Computed values

Crystal; Space group; System; Functional; Remark; Result
Si dangling bond (three Si back bonds) near the interface of HfO2/SiO2/Si(001); -; 0.6 Å into the Si from interface 4, the lower (001) face of Si against SiO2, total charge 0, reaction: Si-H + H2O → Si-OH + H2; HISS; "one path at one site in one model; an end point may not be fully relaxed; more than one step, with one saddle converged; the products have a lower arrangement; not checked against measurements"; reverse reaction barrier 1.90 eV
Ga0.75Sc0.25N:O in the held-flat layered hexagonal structure, O on 12.5% of anion sites, compensating cation vacancies on 4.17% of cation sites; -; σ = 0, single SQS configuration, Ga34Sc12N42O6; LDA; the same calculation in HSE06 missed its lab check; computed VBM–CBM gap (counting any defect levels) 1.9 eV
P at the Σ3 (111) symmetric tilt boundary about [1-10] in bcc W; -; areal solute density 1.44 atoms/nm²; r2SCAN; this method missed its lab check; most negative segregation energy among the sites, from the most stable site in bulk W (negative = attractive) -2.90 eV
an extra Ge atom in amorphous Si3N4; -; charge +1, mean over cells' lowest sites; r2SCAN; "a learned potential made the glass; the guest binds to a flaw of the glass in some cells; charge or spin leaves the guest in some cells"; "atoms-in-molecules (AIM) charge on Ge 0.86 e; total spin magnetic moment 1 Bohr magnetons"
glassy InGaZnO4; -; O atom (neighbours Ga at 1.85 Å (which has 4 O), Zn at 1.94 Å (4 O), Ga at 1.95 Å (5 O)), defect-free, melt-quenched sample 8, broadened by 1 eV, energy scale aligned to the experimental peak of ZnO; LAK with a full core hole on r²SCAN geometries; "such values missed their lab check; a learned potential made the glass"; "O K-edge XANES onset energy at σ = 0.25 Mb 532.32 eV; spectral centroid E_c of the oxygen K-edge absorption in the range 528 to 548 eV 538.81 eV; O K-edge absorption peak energy (single peak) 536.5 eV"
uncovered (0001) face of ruthenium; -; reacted W(CO)6 (split into C5O5W (on Ru) and CO (on Ru)), adsorbate coverage of 0.99 per nm²; r²SCAN on r²SCAN+rVV10 geometries; other products may be lower; work function after adsorption 5.57 eV
amorphous In-Ga-Zn oxide (In:Ga:Zn = 3:1:1); -; "O atom (bonded to 2 In, 1 Ga and 1 Zn; 3.53 Å from the defect) at an O vacancy (charge 0; the missing O was bonded to 3 In; nearest metals In at 1.7 Å, In at 2.0 Å, In at 2.6 Å, Zn at 3.3 Å and In at 3.6 Å)"; LAK on r²SCAN geometries; "such values missed their lab check; a learned potential made the glass"; ¹⁷O NMR quadrupolar coupling parameter C_Q 2.68 MHz
NH3-aided breaking of the Si-Si bond by H2O under aqueous conditions in silicon modeled as the cluster Si(SiH3)F2-SiH3; -; 3 additional explicit water molecules, 1 M etchant, associative pathway, not the lowest path found; r²SCAN-D4/SMD//B3LYP-D4; this method missed its lab check; activation free energy at 25 °C (largest rise from the reactants or any earlier minimum) 50.1 kJ mol⁻¹
amorphous In-Ga-Zn oxide (In:Ga:Zn = 1:1:4); -; "O atom (bonded to 1 In, 1 Ga and 2 Zn; 3.50 Å from the defect) at interstitial H (charge -1; as a hydroxyl; nearest metals Zn at 2.4 Å, Zn at 2.6 Å, Zn at 2.6 Å, Ga at 2.7 Å and In at 2.7 Å)"; HSE06 on r²SCAN geometries; "such values missed their lab check; a learned potential made the glass; the structure isn't a minimum in HSE06; it may ionize in a larger cell; metals trap two of the electrons, and in HSE06 such forms are almost never as stable as charge +1"; ¹⁷O NMR quadrupolar coupling parameter C_Q -2.72 MHz
solid Zr(C14H18Si2)(NEt2)2 (C14H18Si2 has SMILES C[Si]1(C)c2ccc[c-]2[Si](C)(C)c2ccc[c-]21); -; P21/c molecular crystal with 4 formula units in the primitive unit cell; PBE0-D4//rev-vdW-DF2; the same calculation in rev-vdW-DF2 missed its lab check on differences between like compounds; "ΔE_sub (static, no vibrations) 119.5 kJ mol⁻¹; enthalpy of sublimation at 298 K, estimated as the static sublimation energy minus 2RT 114.5 kJ mol⁻¹; D4 dispersion correction to the static sublimation energy 145.3 kJ mol⁻¹"
3C-SiC (F-43m) with As on 0.926% of the C sites (4.5×10²⁰ cm⁻³); -; periodic array of neutral dopants, at the undoped r2SCAN lattice, no spin-orbit coupling; TASK on r²SCAN geometries; not checked against measurements; rms electron–impurity matrix element times supercell volume at momentum transfer 1.44 Å⁻¹, 0.00 eV from the band edge 120 eV Å³
perovskite SrTiO3; -; (111) film clamped to the lattice of LaNiO3, space group C2/m; HSE06 on r²SCAN+rVV10 geometries; not checked against measurements; computed VBM–CBM gap 3.5 eV
I adatom on Si-terminated Mo3Si(110); -; -; r²SCAN+rVV10//rev-vdW-DF2; the same calculation in rev-vdW-DF2 missed its lab check on binding energies; "adsorption Gibbs free energy ΔG_ads(T, p) at T = 200 °C and p = 10 Pa, harmonic approximation -1.57 eV; adsorption Gibbs free energy ΔG_ads(T, p) at T = 300 °C and p = 10 Pa, harmonic approximation -1.37 eV; adsorption Gibbs free energy ΔG_ads(T, p) at T = 400 °C and p = 10 Pa, harmonic approximation -1.17 eV"
Cl-terminated Si(001)-(2×1) except at the reaction site; -; reaction GaCl3(g) → GaCl2* + Cl* (dissociative adsorption) at the two atoms of one dimer (bare Si and bare Si), 2.36 nm² supercell; transition-state theory on RPBE//r²SCAN+rVV10; "r2SCAN+rVV10 missed its lab check on barriers; the saddle may be that of another motion"; "log₁₀ of the rate of crossing the barrier from the gas, per free site, in s⁻¹, at p = 1 Torr and T = 600 °C -0.1; log₁₀ of the rate of crossing the barrier from the gas, per free site, in s⁻¹, at p = 1 Torr and T = 800 °C 0.3; log₁₀ of the rate of crossing the barrier from the gas, per free site, in s⁻¹, at p = 1 Torr and T = 1000 °C 0.5"
zinc-blende GaAs; F-43m; vacancy of As next to interstitial H, charge +1, spin 1/2, about Cs symmetry, nucleus: Ga with 1 H at 1.60 Å and 3 As at 2.45 to 2.46 Å, 3.94 Å from the atom with the most spin; HSE06; this charge is never the stable one; "atomic spin population (Voronoi partitioning) 0.028 electrons; PAW-sphere s spin population of the atom 0.025 electrons; p-orbital spin population in the atom's PAW sphere 0.028 electrons; N_d↑ − N_d↓ in the atom's PAW sphere 0.002 electrons"
breakdown of Mo(CH3)Cl already adsorbed on molybdenum (110) into MoCl* and CH3*; -; -; rev-vdW-DF2; this method puts whole depositions too far uphill; ΔE of reaction with adsorbates at infinite separation 0.09 eV
amorphous indium gallium zinc oxide with an atomic ratio of In:Ga:Zn = 2:2:1; -; "In atom (bonded to 5 O; to 6 O without the defect; 2.85 Å from the defect) at interstitial H (charge -1; as a hydroxyl; nearest metals In at 2.5 Å, Zn at 2.5 Å, In at 2.9 Å, Zn at 3.0 Å and In at 3.2 Å)"; LAK on r²SCAN geometries; "such values missed their lab check, which had only other elements; a learned potential made the glass; metals trap two of the electrons, and in HSE06 such forms are almost never as stable as charge +1; includes a lasting rearrangement of the glass"; ¹¹⁵In C_Q -137 MHz
gaseous AlH(OEt)⁻; -; singlet, anion of: ethoxohydridoaluminium; ωB97X-D3(BJ); -; "centre-to-ligand Al–H distance 1.731 angstrom; R_Al–O 1.788 angstrom; H–Al–O angle 96 degrees"
H2* on mixed Ru/Si-terminated RuSi(110) (CsCl structure); -; -; r²SCAN+rVV10//rev-vdW-DF2; the same calculation in rev-vdW-DF2 missed its lab check on binding energies; "adsorption Gibbs free energy ΔG_ads(T, p) at T = 200 °C and p = 10 Pa, harmonic approximation 0.50 eV; adsorption Gibbs free energy ΔG_ads(T, p) at T = 300 °C and p = 10 Pa, harmonic approximation 0.70 eV; adsorption Gibbs free energy ΔG_ads(T, p) at T = 400 °C and p = 10 Pa, harmonic approximation 0.90 eV"
Ir(111) + 1.0 Cl nm⁻² (terrace); -; etch step *Ir + *Cl → IrCl(g) (the Ir is an adatom, and takes Cl from the terrace), 1.02 nm² supercell; r²SCAN+rVV10; the open-shell product is less sure; ΔE_ZPE for the reaction to the separated products -0.02 eV
P21/c monoclinic HfO2 with 6.25% Gd and 3.12% Si cation-site substitution and 1.56% compensating O-site vacancies; -; σ = 0, single SQS configuration, Hf29Gd2SiO63; r²SCAN+rVV10; -; "mass density ρ 9.743 g/cm3; effective frequency of the polar phonons 337 1/cm"
the gas-phase dissociative ionization e⁻ + HNiPr2 → (CH3)2CHNHC(CH3)2⁺ + H + 2 e⁻; -; parent molecule: diisopropylamine; r²SCAN-D4//ωB97X-D3(BJ); -; thermodynamic threshold energy at 0 K 8.47 eV
amorphous In-Ga-Zn oxide (In:Ga:Zn = 1:3:2); -; "Ga atom (bonded to 5 O; 3.94 Å from the defect) at an O vacancy holding one H (charge -1; as H on metal; the missing O was bonded to 2 In, 1 Ga and 1 Zn; nearest metals Ga at 1.8 Å, In at 1.9 Å, Zn at 2.6 Å, In at 3.0 Å and Ga at 3.6 Å)"; LAK on r²SCAN geometries; "such values missed their lab check; a learned potential made the glass; it may ionize in a larger cell; metals trap two of the electrons, and in HSE06 such forms are almost never as stable as charge +1"; quadrupole interaction constant C_Q of the ⁷¹Ga nucleus 10.3 MHz
Br substitutional at the S site of freestanding single-layer 2H-MoS2; -; -; HSE06; such sites, shapes and spins missed their lab check; "M_tot (spin only, q = +1) 0.0 Bohr magnetons; d(Br–Mo) to the nearest neighbour at q = +1 2.58 angstrom; net Bader charge of Br in the +1 charge state -0.35 e; M_tot (spin only, q = 0) 1 Bohr magnetons; d(Br–Mo) to the nearest neighbour at q = 0 2.61 angstrom; net Bader charge of Br in the 0 charge state -0.41 e"
amorphous indium gallium zinc oxide with an atomic ratio of In:Ga:Zn = 2:3:1; -; O atom (bonded to 1 In and 2 Ga at 1.84 to 2.07 Å), non-defective cell, melt-quench realization 2; r2SCAN; "such values missed their lab check; a learned potential made the glass"; "¹⁷O NMR quadrupolar coupling parameter C_Q 5.63 MHz; EFG asymmetry parameter η 0.10"
TiN(100) (clean surface); -; tetraisopropoxohafnium adsorbed, surface cell area 1.78 nm²; r²SCAN+rVV10; -; "difference in cell dipole moment, after minus before adsorption (positive if its positive end points outward) 0.66 e Å; ΔΦ -0.69 eV; ZPE correction to E_ads 0.03 eV; entropy of adsorption in the harmonic approximation at 250 °C and 1 bar -301 J/(mol K)"
gaseous Al(C5Me5)Me; -; name: methyl(pentamethylcyclopentadienyl)aluminium; ωB97M-V//ωB97X-D3(BJ); -; "Al 3s character of the added electron's orbital after structural rearrangement of the anion 43 %; Al 3p character of the added electron's orbital after structural rearrangement of the anion 27 %; C 2p character of the added electron's orbital after structural rearrangement of the anion 18 %; C 2s character of the added electron's orbital after structural rearrangement of the anion 4 %; part of the additional electron's orbital in the structurally rearranged anion not attributable to the isolated atoms' occupied shells 5 %; excess-electron orbital RMS radius, rearranged anion 2.1 angstrom"
wet chemical oxidation of the Ga-P bond in GaP (cluster model GaCl2(H2O)-PH2) by aqueous H2O2; -; stepwise oxidative pathway, 1 M etchant, 3 added explicit waters; ωB97M-V/SMD//B3LYP-D4; "this method missed its lab check; includes the metal's uptake of water; the metal may hold too few waters"; "electronic energy change from the isolated reactants to the fourth TS (cleavage of the gallium–phosphorus bond) -368.0 kJ mol⁻¹; ΔE_elec of the product complex vs. separated reactants -400.4 kJ mol⁻¹"
hydroxylated (0001) surface of hexagonal La2O3 with 10.0 OH groups per nm²; -; reaction O-H* + Hf(NEtMe)4 → O-Hf(NEtMe)3* + HNEtMe (first ligand exchange), 1.20 nm² supercell; ωB97M-V//r²SCAN+rVV10; r2SCAN+rVV10 missed its lab check on barriers; overall kinetic barrier for reaction and desorption (largest cumulative climb between any state and a later one) 0.41 eV
amorphous indium gallium zinc oxide with an atomic ratio of In:Ga:Zn = 1:1:2; -; "Zn atom (bonded to 4 O; 3.21 Å from the defect) at interstitial H (charge -1; as H on metal; nearest metals Zn at 1.6 Å, Zn at 1.9 Å, Zn at 2.6 Å, Ga at 2.8 Å and Zn at 3.2 Å)"; r2SCAN; "not checked against measurements; a learned potential made the glass; usually not the lowest form at this charge; without the cell's charged background, about 0.2 eV higher per unit of positive charge; with the core hole its sign may differ"; "initial-state zinc 1s core-electron binding energy minus its mean value in the film without defects -0.06 eV; initial-state contribution to the Zn 1s binding energy shift, referenced to the same atom with no defect present 0.06 eV"
a-InGaO (In:Ga = 2:1); -; "O atom (bonded to 1 In and 2 Ga; to 1 In and 3 Ga without the defect; 3.64 Å from the defect) at interstitial H (charge -1; as a hydroxyl; nearest metals In at 2.4 Å, In at 2.5 Å, In at 2.6 Å, Ga at 2.8 Å and In at 3.1 Å)"; HSE06 on r²SCAN geometries; "such values missed their lab check; a learned potential made the glass; the structure isn't a minimum in HSE06; it may ionize in a larger cell; metals trap two of the electrons, and in HSE06 such forms are almost never as stable as charge +1"; ¹⁷O NMR quadrupolar coupling parameter C_Q -3.17 MHz
gas-phase reaction Co(EtCp)2 → Co(EtCp)(CH3) + cyclo[C(CH2)CHCHCHCH]; -; -; r²SCAN+rVV10//PBE0-D3(BJ); "not checked against measurements; a ground state's spin is unsure"; reaction enthalpy Δ_rH at T = 298 K 302.8 kJ mol⁻¹